First-principles data

Crystal  Case  Method  Remark  Result
amorphous In-Ga oxide (In:Ga = 2:1)  O atom (bonded to 2 In and 1 Ga; 2.40 Å from the defect) at interstitial H (charge -1; as a hydroxyl; nearest metals In at 2.6 Å, In at 2.6 Å, Ga at 2.8 Å, Ga at 2.9 Å and In at 2.9 Å)  HSE06 on r2SCAN geometries  such values missed their lab check; a learned potential made the glass; it may ionize in a larger cell; metals trap two of the electrons, and in HSE06 such forms are almost never as stable as charge +1; includes a lasting rearrangement of the glass  C_Q (e²qQ/h) of ¹⁷O 3.45 MHz
amorphous indium gallium zinc oxide with an atomic ratio of In:Ga:Zn = 2:3:1  O atom (bonded to 2 In, 1 Ga and 1 Zn; to 2 In and 1 Ga without the defect; 3.91 Å from the defect) at interstitial H (charge -1; as a hydroxyl; nearest metals Zn at 2.4 Å, Ga at 2.6 Å, In at 2.7 Å, In at 2.8 Å and Ga at 3.0 Å)  HSE06 on r2SCAN geometries  such values missed their lab check; a learned potential made the glass; it may ionize in a larger cell; metals trap two of the electrons, and in HSE06 such forms are almost never as stable as charge +1  C_Q (e²qQ/h) of ¹⁷O -3.38 MHz
a-In-Zn-O (cation ratio In:Zn = 1:5)  O atom (bonded to 2 In and 2 Zn; 3.26 Å from the defect) at an O vacancy (charge 0; the missing O was bonded to 1 In and 3 Zn; nearest metals Zn at 1.5 Å, Zn at 2.0 Å, Zn at 2.4 Å, In at 2.5 Å and Zn at 3.1 Å)  LAK on r2SCAN geometries  such values missed their lab check; a learned potential made the glass  C_Q (e²qQ/h) of ¹⁷O -2.15 MHz
amorphous indium gallium zinc oxide with an atomic ratio of In:Ga:Zn = 3:2:1  O atom (bonded to 2 In, 1 Ga and 1 Zn; 3.97 Å from the defect) at an O vacancy holding two H (charge +2; as one H on metal and a hydroxyl; the missing O was bonded to 2 In and 1 Ga; nearest metals In at 2.0 Å, In at 2.1 Å, Ga at 2.8 Å, Ga at 3.0 Å and Ga at 3.4 Å)  LAK on r2SCAN geometries  such values missed their lab check; a learned potential made the glass  C_Q (e²qQ/h) of ¹⁷O -2.75 MHz
a-In-Zn-O (cation ratio In:Zn = 5:1)  O atom (bonded to 3 In at 2.08 to 2.12 Å), defect-free, quenched sample 6  HSE06 on r2SCAN geometries  such values missed their lab check; a learned potential made the glass  C_Q (e²qQ/h) of ¹⁷O 4.38 MHz
a-In-Zn-O (cation ratio In:Zn = 2:1)  O atom (bonded to 3 In and 1 Zn; 3.03 Å from the defect) at an O vacancy holding one H (charge +1; as H on metal; the missing O was bonded to 3 In and 1 Zn; nearest metals In at 2.3 Å, In at 2.4 Å, In at 2.4 Å, Zn at 2.7 Å and In at 2.9 Å)  LAK on r2SCAN geometries  such values missed their lab check; a learned potential made the glass; the structure isn't a minimum in HSE06; includes a lasting rearrangement of the glass  C_Q (e²qQ/h) of ¹⁷O 1.48 MHz
amorphous In-Ga-Zn oxide (In:Ga:Zn = 1:1:2)  O atom (bonded to 4 Zn; 2.79 Å from the defect) at an O vacancy with one H 3.1 Å away (charge -1; as H on metal; the missing O was bonded to 1 In, 1 Ga and 2 Zn; the metals nearest to the vacant site are In at 1.7 Å, In at 2.1 Å, Zn at 2.2 Å, Ga at 2.7 Å and Zn at 3.2 Å)  HSE06 on r2SCAN geometries  such values missed their lab check; a learned potential made the glass; metals trap two of the electrons, and in HSE06 such forms are almost never as stable as charge +1; includes a lasting rearrangement of the glass  C_Q (e²qQ/h) of ¹⁷O -1.41 MHz
a-Ga-Zn-O (cation ratio Ga:Zn = 1:2)  O atom (bonded to 1 Ga and 2 Zn at 1.84 to 1.95 Å), defect-free, quenched sample 7  r2SCAN  such values missed their lab check; a learned potential made the glass  C_Q (e²qQ/h) of ¹⁷O 4.16 MHz; asymmetry parameter η of the electric field gradient tensor 0.80
amorphous indium gallium zinc oxide with an atomic ratio of In:Ga:Zn = 3:1:1  O atom (bonded to 2 In and 1 Ga; 3.23 Å from the defect) at interstitial H (charge -1; as H on metal; nearest metals In at 1.9 Å, In at 2.2 Å, Ga at 2.8 Å, Zn at 2.9 Å and In at 2.9 Å)  r2SCAN  such values missed their lab check; a learned potential made the glass; usually not the lowest form at this charge  C_Q (e²qQ/h) of ¹⁷O -5.22 MHz; asymmetry parameter η of the electric field gradient tensor 0.28
amorphous In-Zn oxide (In:Zn = 1:3)  O atom (bonded to 1 In and 3 Zn; 3.44 Å from the defect) at interstitial H (charge -1; as a hydroxyl; nearest metals Zn at 2.3 Å, Zn at 2.5 Å, Zn at 2.7 Å, In at 2.7 Å and In at 2.7 Å)  r2SCAN  such values missed their lab check; a learned potential made the glass; it may ionize in a larger cell; metals trap two of the electrons, and in HSE06 such forms are almost never as stable as charge +1  C_Q (e²qQ/h) of ¹⁷O -1.39 MHz; asymmetry parameter η of the electric field gradient tensor 0.33
amorphous indium gallium zinc oxide with an atomic ratio of In:Ga:Zn = 1:3:6  O atom (bonded to 1 In, 1 Ga and 2 Zn at 1.85 to 2.28 Å), defect-free, quenched sample 5  HSE06 on r2SCAN geometries  such values missed their lab check; a learned potential made the glass; the sign means little, as η is near 1  C_Q (e²qQ/h) of ¹⁷O -3.12 MHz
low-density a-InGaZnO4 (ρ = 5.24 g/cm³)  O atom (bonded to 2 Ga and 2 Zn; 3.84 Å from the defect) at an O vacancy with one H 2.6 Å away (charge -1; as H on metal; the missing O was bonded to 2 In and 2 Zn; the metals nearest to the vacant site are In at 1.6 Å, In at 2.0 Å, Zn at 2.2 Å, Zn at 2.3 Å and Ga at 3.4 Å)  HSE06 on r2SCAN geometries  such values missed their lab check; a learned potential made the glass; metals trap two of the electrons, and in HSE06 such forms are almost never as stable as charge +1  C_Q (e²qQ/h) of ¹⁷O 3.88 MHz